Calculated properties

Formula	Space group	System	Method	Result
cubic Br6Rb2Se	Fm-3m	in the Rb2SeCl6 lattice	SCAN	CBM effective mass 0.26 m₀
triclinic C11H12FIN4O3	P1	at 0.5 GPa	rVV10	calculated E_g (direct) 2.879 eV